Formula	Symmetry	System	Method	Remark	Result
alpha-Al$_{2}$O$_{3}$	-	complex of a C-on-Al substitution and a Mg-on-Al substitution	HSE06	C_Al–Mg_Al(-5) has rearranged away from the named sites; the host may rearrange around C_Al–Mg_Al(-5); some electrons of C_Al–Mg_Al(-5) may be the host's own; C_Al–Mg_Al(-5) may not be converged	total magnetisation (charge state -5) 1 Bohr magnetons
monoclinic Ga$_{2}$O$_{3}$	-	complex of a Fe-on-Ga substitution and a S-on-O substitution	HSE06	-	total magnetisation (charge state +2) 5 Bohr magnetons; total magnetisation (charge state 0) 5 Bohr magnetons; total magnetisation (charge state -1) 4 Bohr magnetons
4H-SiC	P6$_{3}$mc	complex of a B-on-C substitution and a Mg-on-Si substitution	HSE06	B_C–Mg_Si can rearrange into a lower defect	total magnetisation (charge state -1) 0 Bohr magnetons; total magnetisation (charge state -2) 1 Bohr magnetons; total magnetisation (charge state -3) 0 Bohr magnetons
monoclinic HfO$_{2}$	-	complex of a S-on-O substitution and a S-on-O substitution	HSE06	a level of S_O–S_O may be missing	total magnetisation (charge state +4) 0 Bohr magnetons; total magnetisation (charge state +2) 0 Bohr magnetons; total magnetisation (charge state 0) 0 Bohr magnetons; total magnetisation (charge state -1) 1 Bohr magnetons